Calculated properties

With rVV10, we obtain for Cd3SnSe2Te2 (Pm) a mean Cd-site bond distance (CN = 3) of 2.983 Å.

Calculations on CdPb3TeSe3 (Cm) with DFT-PBE yield a mean Cd-site bond distance (CN = 3) of 2.811 Å.